First-principles data

crystal & system & theory & remark & result \\
\hline
ZnO(10$\bar{1}$0) (wurtzite, clean surface) & surface Zn atom (bonded to 3 O, and to F of the adsorbate; level with the adsorbate-free surface's top heavy atom) beside intact adsorbed MoF6, surface concentration Γ = 0.75 nm⁻² & PBEsol ΔSCF on r²SCAN+rVV10 geometries & its lab check passed, but had no case like this; at best metastable, as a reacted form is lower; a bond of the surface opens & Zn 2p3/2 chemical shift referenced to the substrate's own Zn 2p3/2 line 0.68 eV \\
bare zinc-blende ZnS(110) & surface Zn atom (bonded to 3 S, and to Cl of the adsorbate; 0.3 Å below the adsorbate-free surface's top heavy atom) beside intact adsorbed HfCl4, surface concentration Γ = 0.82 nm⁻² & PBEsol ΔSCF on r²SCAN+rVV10 geometries & its lab check passed, but had no case like this & Zn 2p3/2 chemical shift referenced to the substrate's own Zn 2p3/2 line -0.10 eV \\
hydroxylated hexagonal La2O3(0001), with 10.0 OH per nm² & Zn atom (in C2H5Zn; bonded to C, and to 3 O of the surface) of the adsorbed product of the step O-H* + ZnEt2 → O-ZnEt* + C2H6, coverage 0.83 per nm² & r²SCAN ΔSCF on r²SCAN+rVV10 geometries & not checked against measurements; one of several forms of this termination; the surface is metastable, as it has a lower form; the product may have lower forms; a little less sure, as it converged slowly & core-level Zn 2p3/2 binding-energy shift relative to Zn bonded to 2 C in gaseous ZnEt2 -3.51 eV; final-state (screening) part of the Zn 2p3/2 shift (relative to Zn bonded to 2 C in gaseous ZnEt2) -0.80 eV \\
chlorinated α-Al$_2$O$_3$(0001) surface with 5.1 nm⁻² terminal Cl and 5.1 nm⁻² bridging OH & Zn atom (in C2H5Zn; bonded to C, and to 2 O of the surface) of the adsorbed product of the step O-H* + ZnEt2 → O-ZnEt* + C2H6, surface concentration Γ = 0.73 nm⁻² & HSE06 ΔSCF on r²SCAN+rVV10 geometries & not checked against measurements; the product may have lower forms & core-level Zn 2p3/2 binding-energy shift relative to Zn bonded to 2 C in gaseous ZnEt2 0.57 eV \\
Si$_{0.5}$Ge$_{0.5}$(100) with all dimers as OH–Si–Ge–H, alternating in orientation along the row & Zn atom (in C2H5Zn; bonded to C, and to O and Ge of the surface) of reacted ZnEt2 (split into C2H5Zn (on Ge and O) and C2H5 (on Si)), surface concentration Γ = 0.82 nm⁻² & PBEsol ΔSCF on r²SCAN+rVV10 geometries & not checked against measurements; one random arrangement of the alloy; other products may be lower & core-level Zn 2p3/2 binding-energy shift relative to Zn bonded to 2 C in gaseous ZnEt2 -2.03 eV \\
bare (10$\bar{1}$0) face of AlN & Zn atom (in C2H5Zn; bonded to C, and to N of the surface) of the adsorbed product of the step ZnEt2 → ZnEt* + Et*, surface concentration Γ = 1.08 nm⁻² & HSE06 ΔSCF on r²SCAN+rVV10 geometries & not checked against measurements; the product may have lower forms & core-level Zn 2p3/2 binding-energy shift relative to Zn bonded to 2 C in gaseous ZnEt2 -0.88 eV \\
am-InGaZnO$_4$ with a surface OH concentration of 6.9 per nm² & surface Zn atom (bonded to 4 O; 2.5 Å below the adsorbate-free surface's top heavy atom; one of 2 alike) beside the adsorbed product of the step O-InCl2* + H2O → O-InCl(OH)* + HCl (earlier: InCl3 monomer binds at O-H and loses Cl as HCl), surface concentration Γ = 0.86 nm⁻² & r²SCAN ΔSCF on r²SCAN+rVV10 geometries & its lab check passed, but had no case like this; one small patch, and a learned potential made the glass; the surface is metastable, as it has a lower form; the product may have lower forms & Zn 2p3/2 chemical shift referenced to the substrate's own Zn 2p3/2 line -0.16 eV; ΔBE_initial(Zn 2p3/2) vs. substrate peak -0.33 eV; Zn 2p3/2 XPS shift due to final-state effects, measured from the substrate's own peak 0.17 eV \\